Computed values

ωB97X-D3(BJ) predicts that gaseous Ir(EtCp)(CO)2 (name: dicarbonyl(ethylcyclopentadienyl)iridium) has a shortest central atom–ligand distance d(Ir–C) of 1.860 angstrom, a center-to-ligand d_max(Ir–C) of 2.292 angstrom, a C-Ir-C bond angle of 89 °, a smallest C-Ir-EtCp angle of 135 degrees and a largest C-Ir-EtCp angle of 136 degrees.